Computed values

According to DFT-LDA, NiSe (space group R-3m) (on the lattice of NiTe) has a frequency of the lowest Γ-point optical mode (negative values denote imaginary frequencies) of 89.72 cm-1. According to PET-MAD-S 1.6 (machine-learned potential), Hf4AuGa (space group I422) has a frequency of the lowest Γ-point optical mode (negative values denote imaginary frequencies) of 84.57 cm-1.